Simulation summary

rutile (TiO2), substitutional palladium on the titanium site (Pd_Ti), M_tot = 2 μ_B at q = +2, M_tot = 1 μ_B at q = +1 by HISS (remark: the same atoms are lower as another defect; depends on the cell's size; from an extrapolated curve; such barriers missed their lab check, and real ones can be far lower) -> non-radiative electron-capture barrier by Marcus theory, starting from charge state +2 0.95 eV
Si(001)-(2×1) surface terminated with hydrogen except at the reaction site, band of the rock of SiH3 bonded to Si (mixed with the motion of the slab's own bonds; Si-Cl stretch of Cl bonded to Si; 2 modes per cell) at the reacting site after the step SiH3Cl(g) → SiH3* + Cl* (at the two atoms of one dimer (bare Si and bare Si)), 2.4 nm² per periodic cell by rev-vdW-DF2 (remark: the product may have lower forms) -> intensity-weighted mean harmonic frequency 508 cm-1
the reaction Si2H6* → 2 SiH3* on Ru/Si-terminated CsCl-type RuSi(110) precovered with 7.2 Cl per nm², 0.97 nm² cell by RPBE//rev-vdW-DF2 (remark: the surface itself rearranges; the layer rearranges into a higher form than its reference, and a lower one may exist) -> forward activation barrier from the adsorbed reactant 0.90 eV, Ea of the reverse step, with the products adsorbed apart as the reference 0.85 eV, ETS(covered) − ETS(clean), both relative to the gas phase 1.39 eV
ZrSiO4 (No. 141), fluorine–hydrogen defect pair (F_O–H_i), charge +1, spin 1/2, about C1 symmetry, nucleus: F with 1 Si at 1.66 Å and 2 Zr at 2.35 to 2.54 Å, part of the defect, 2.35 Å from the atom with the most spin by PBEsol on HSE06 geometries (remark: this charge is never the stable one; in a test radical the isotropic part was over 25% off the all-electron value) -> isotropic ¹⁹F hyperfine coupling constant 101 MHz, anisotropic ¹⁹F hyperfine constant b (A∥ = a + 2b) 11.9 MHz
cubic Sc2O3 (Ia-3), N on O's site, net spin 2 μB at charge +3 and 1 μB at charge +2 by r2SCAN (remark: one charge is never the lowest (negative U)) -> mass-weighted structural difference ΔQ = (Σ mi ΔR_i²)^½ between charge states +3 and +2 1.78 amu^½ Å, maximum displacement of any atom between the q = +3 and q = +2 geometries 0.16 Å
α-cristobalite SiO2(101) slab bearing 4.9 single silanols (≡Si-OH) per square nanometer of surface, band of the Mo-H stretch of MoH bonded to three Cl and O (one mode per cell) at the reacting site after the step O-MoCl4* + SiH4 → O-MoHCl3* + SiH3Cl (earlier: MoCl5 binds at O-H and loses Cl as HCl), 1.6 nm² per periodic cell by r2SCAN+rVV10 (remark: noisy force constants; the product may have lower forms) -> Cartesian spring constant between the bonded atoms along the internuclear axis 15.3 eV/Å²
NiSi2 (No. 225), substitutional tin on the silicon site (Sn_Si) by r2SCAN (remark: not checked against measurements) -> Sn impurity formation energy, referenced to bulk Sn and bulk Si 1.30 eV
Al(C2H5)3 on Al/Co-terminated CoAl(110) in the presence of preadsorbed CH2CHCH2 (2.2 × 10¹⁴ cm⁻²), slab cell with a surface area of 0.91 nm² by rev-vdW-DF2 (remark: an adsorbed state may be short-lived) -> net Bader charge of the adsorbate -0.13 e, ΔΦ (after minus before adsorption) 0.38 eV, ω_max of the adsorbate (harmonic) 2996 cm-1
wurtzite AlN (P63mc), Ti on Al's site next to interstitial H, net spin 0 μB at charge 0 and 1 μB at charge -1 by DD-r2SCAN (remark: such values missed their lab check) -> photon energy of vertical emission on electron capture at charge 0, if radiative 1.30 eV, vertical photoionization energy for electron emission from charge state -1 2.92 eV, vertical luminescence energy for valence-band hole capture, initial defect charge -1 3.73 eV, vertical photoionisation energy for hole release from charge state 0 5.34 eV
N on O's site in amorphous Ga-Zn oxide (Ga:Zn = 1:1), at an O site originally bonded to Ga at 1.86 Å, Ga at 1.87 Å, Zn at 1.93 Å by HISS (remark: a learned potential made the glass; not checked against measurements, and a related check on crystals missed; a single hole may be bound too weakly; one site in one model) -> donor ionization energy (+/0) 2.70 eV, (0/-) charge transition level below the CBM 1.50 eV, (+/0) charge transition level above the VBM 1.37 eV, acceptor ionization energy (0/-) 2.56 eV
orthorhombic Ta3N5, palladium in an interstitial position (Pd_i), chemical potentials referenced to the elemental phases by rev-vdW-DF2 with HSE06 band edges (remark: a lower state may be missing; not checked against measurements) -> defect formation energy at mid-gap 0.93 eV, stable charge state q at midgap EF 2 e
uncoated rutile-phase SnO2(110), ordered monolayer of the thiol C6H6S (R-SH → RS* + H*, R = phenyl, H* on a surface anion), coverage 4.66 molecules nm⁻², 2 per surface cell by rev-vdW-DF2 (remark: this kind of calculation missed its lab check; sensitive to the slab's thickness; such tilts were far too large) -> average tail tilt angle from the surface normal 35 deg
ordered Mg0.75Cd0.25Te (No. 215), silver in an interstitial position (Ag_i), alloy with ordered site occupancies by r2SCAN+rVV10 -> Bader charge of the Ag atom in charge state +1 0.00 e
single Zn adatom on monolayer WS2 by transition-state theory on rev-vdW-DF2 with r2SCAN+rVV10's prefactor (remark: the same calculation in r2SCAN+rVV10 missed its lab check on barriers; only a scale, as the barrier is under 3 kT) -> adatom hop rate per path along the easy diffusion direction at 25 °C 4.4e+11 s⁻¹, adatom hop rate per path along the easy diffusion direction at 100 °C 4.7e+11 s⁻¹, adatom hop rate per path along the easy diffusion direction at 250 °C 5.1e+11 s⁻¹, adatom hop rate per path along the easy diffusion direction at 400 °C 5.3e+11 s⁻¹
HfSiO4 (I41/amd), F on O's site next to Si on Hf's site, charge 0, spin 1/2, about C1 symmetry, nucleus: Si with 3 O at 1.70 to 1.75 Å, part of the defect and with the most spin by HSE06 -> net unpaired spin inside the atomic Voronoi polyhedron 0.624 electrons, s-orbital spin population in the atom's PAW sphere 0.248 electrons, p-projected spin magnetization within the atom's PAW sphere 0.159 electrons, d contribution to the site's PAW-sphere spin magnetisation 0.005 electrons
zinc-blende AlAs (F-43m), interstitial H, net spin 0 μB at charge +1 and 1 μB at charge 0 by HSE06 (remark: one charge is never the lowest (negative U)) -> (+/0) charge transition level above the VBM 1.60 eV, donor ionization energy (+/0) 0.48 eV
substitutional C on an O site near the amorphous Al2O3/amorphous InGaZnO4 interface, z = 6.3 Å into amorphous InGaZnO4, with z = 0 at interface 2 by HSE06 (remark: one site in one model; one charge is only metastable; the glass itself may hold the carrier; includes a wider rearrangement of the stack; a lower state of another sort isn't counted; an unsure charge correction; this method missed its lab check) -> +6/+4 trap level above the valence band edge of amorphous InGaZnO4 3.58 eV
Si2CN4 (No. 41), substitutional molybdenum on the silicon site (Mo_Si) by r2SCAN with HSE06 band edges (remark: such peaks were too low in GaN) -> PL peak position for radiative electron capture by the +1 charge state 2.87 eV
a-InGaZnO4 (cooling rate 270 K/ps), In atom (bonded to 5 O; 3.75 Å from the defect) at an O vacancy with one H 4.6 Å away (charge +1; as H on metal; the missing O was bonded to 1 In and 3 Zn; the metals nearest to the vacant site are Zn at 1.9 Å, Zn at 2.3 Å, In at 2.6 Å, Zn at 2.9 Å and Ga at 3.2 Å) by r2SCAN (remark: such values missed their lab check, which had only other elements; a learned potential made the glass; includes a lasting rearrangement of the glass) -> QCC C_Q for In-115 -193 MHz, η (EFG) 0.66
(111)-oriented rock-salt MgO/CaO superlattice, alternating slabs of 3 and 1 cation planes, no applied stress, R-3m, pseudocubic basis (a ≤ b ≤ c), constant-strain value for one domain at 0 K by LDA (remark: not checked against measurements; r2SCAN+rVV10 misses the rise in permittivity seen in real (Be,Mg)O films) -> finite-field dielectric constant along the stacking direction between ±1 MV/cm 11.4, dielectric polarisation induced along the layer normal by a 1 MV cm⁻¹ field 0.92 μC cm⁻², capacitive energy density with an electric field of 1 MV/cm across the layers 0.46 J/cm³
hydroxyl-covered (0001) face of hexagonal La2O3 with an areal density of 10.0 OH nm⁻², reaction O-H* + ZnEt2 → O-ZnEt* + C2H6 (first ligand exchange), in-plane supercell area 1.20 nm² by transition-state theory on r2SCAN+rVV10 (remark: this method missed its lab check on barriers) -> log10 k (s⁻¹) for barrier crossing from the adsorbed state, 100 °C 2.1, log10 k (s⁻¹) for barrier crossing from the adsorbed state, 200 °C 4.2, log10 k (s⁻¹) for barrier crossing from the adsorbed state, 300 °C 5.6, log10 k (s⁻¹) for barrier crossing from the adsorbed state, 400 °C 6.5
alpha-GaN, tin–vacancy defect pair (Sn_Ga–V_N), charge state +1, total spin 1/2, approximate point group C1 by HSE06 -> integrated spin density summed over all Ga sites 0.51 electrons, integrated spin density summed over all N sites 0.36 electrons, integrated spin density summed over all Sn sites 0.12 electrons
Ru(0001) with no preadsorbed species, band of the bend of CH bonded to two C and two Ru (mixed with the bend of CH bonded to two C and Ru; the higher in wavenumber of 2 such; one mode per cell) at the reacting site after the step RuCp2 → Ru(C5H5)* + C5H5*, 1.0 nm² per periodic cell by rev-vdW-DF2 (remark: not checked against measurements; the product may have lower forms) -> integrated IR absorption intensity per cell, polarised along the surface normal 0.1 km/mol
amorphous In-Ga-Zn-O (In:Ga:Zn = 3:1:1), O atom (bonded to 4 In at 2.13 to 2.59 Å), pristine structure from quench run 8 by r2SCAN (remark: such values missed their lab check; a learned potential made the glass) -> ¹⁷O quadrupolar coupling constant C_Q 4.26 MHz, η (EFG) 0.77
amorphous HfO2 between TiN(001) electrodes, N on O's site (2.4 Å into the amorphous HfO2 from the electrode's outer plane; nearest its centre are N at 0.0 Å, Hf at 2.0 Å and Hf at 2.0 Å) in a stack by PBEsol on r2SCAN geometries (remark: atoms' shifts narrowly missed their lab check; one small model of the interface; the stack has a lower, rebuilt form; includes a wider rearrangement of the stack) -> mean defect-induced chemical shift of the oxygen 1s binding energy (initial state, 2 atoms, lower-valued of 2 environments at 3.0 Å from the defect centre) -0.01 eV, initial-state O 1s core-electron binding energy shift (ΔCEBE) induced by the defect on one atom lying 3.0 Å from its centre, the higher in value of 2 classes at that radius 0.16 eV, initial-state contribution to the defect-induced N 1s binding-energy shift ΔEB of an individual atom 3.1 Å from the defect center (algebraically lower of 2 distinct shifts at that distance) 0.01 eV, initial-state N 1s core-electron binding energy shift (ΔCEBE) induced by the defect on one atom lying 3.1 Å from its centre, the higher in value of 2 classes at that radius 0.21 eV, defect-induced initial-state ΔEB(O 1s) for one atom at a distance of 3.1 Å from the defect center -0.16 eV, defect-induced initial-state ΔEB(N 1s) for one atom at a distance of 3.2 Å from the defect center 0.06 eV
the aqueous conversion of [Sc(C2H5O7P2)(H2O)4] (pentagonal bipyramidal, singlet, ligand bound by 3 phosphoryl O, protonated at alcohol O and phosphoryl O) to [Sc(C2H6O7P2)(OH)(H2O)3] (octahedral, singlet, ligand bound by 2 phosphoryl O, protonated at alcohol O and phosphoryl O ×2), balanced by liquid water; ligand, in any protonation state: 1-hydroxyethane-1,1-diphosphonate by ωB97M-V/SMD//B3LYP-D4 with no outer waters (remark: not checked against measurements) -> standard Gibbs free energy change at 25 °C 8.1 kJ/mol
alpha-Ge, nitrogen–silicon defect pair (N_Ge–Si_Ge), at the measured lattice, charge 0, spin 1/2, about Cs symmetry, nucleus: Ge with 4 Ge at 2.45 Å, 4.0 Å from the atom with the most spin, mean of 2 alike by HSE06 (remark: the isotropic part lacks core polarization) -> principal HFCC A(⁷³Ge), smallest in magnitude -11.1 MHz, ⁷³Ge principal hyperfine coupling constant of intermediate magnitude -11.6 MHz, ⁷³Ge principal hyperfine coupling constant (largest in magnitude) -17.4 MHz
monoclinic HfO2 (P21/c), Lu on Hf's site next to Nb on Hf's site, charge -1, spin 1/2, about C1 symmetry, nucleus: Nb with 7 O at 2.00 to 2.27 Å, part of the defect and with the most spin by DD-PBE0 on HSE06 geometries (remark: transition-metal guests' couplings missed their lab check; much of the isotropic part may be the PAW potential's error; the PAW potential put a test molecule's isotropic part far off; the orbital term is left out, and may be large) -> A_iso(⁹³Nb) -243 MHz
N interstitial in a stack of amorphous ZrO2 between two TiN(001) electrodes with 5.2 more O per nm², distance to the outermost electrode plane 0.9 Å, interface 1, sheet density 8.6×10¹³ cm⁻² by HSE06 (remark: one site in one model) -> ΔN_Bader of the electrode due to the defect (positive for electrons gained) -0.98, net Bader charge of the N atom -1.04 e
CuCl(110), ligand transfer Cl* + HCOOH → HCOO* + HCl, which hands HCOO to a top Cu atom (originally bonded to 3 Cl), 1.60 nm² slab cell by r2SCAN+rVV10 (remark: the whole slab distorted, so it may not be the real surface) -> zero-point correction to the activation barrier from the adsorbed state -0.14 eV, zero-point correction to the apparent activation barrier, measured from the separated reactants -0.10 eV, ΔZPE_ads (before reaction) 0.04 eV, zero-point energy correction to the reaction energy, from separated reactants to separated products -0.12 eV
gas-phase formation of TaH4I and BH2I from TaH3I2 and BH3 via ligand exchange by ωB97X-D3(BJ) -> first reactant's reacting Ta–I bond length 2.59 Å, Mayer bond order of the first reactant's reacting tantalum–iodine bond 1.25, Hirshfeld atomic charge on tantalum in reactant 1 0.38 e, length of the reacting B–H bond in the second reactant 1.20 Å, Mayer bond order (MBO) of the reactive B–H bond in the second reactant 0.98, Hirshfeld charge of the boron atom in the second reactant 0.18 e
gas-phase ligand-exchange TS for MoBr4 + SiCl4 → MoBr3Cl + SiBrCl3, reaction in the triplet state by ωB97X-D3(BJ) -> length of the Mo-Br bond being cleaved 2.59 Å, Mayer bond index of the breaking Mo···Br bond 0.65, length of the Si-Cl bond being cleaved 2.28 Å, Mayer bond index of the breaking Si···Cl bond 0.70, incipient Mo–Cl bond distance 2.37 Å, forming-bond Mo-Cl Mayer BO 0.69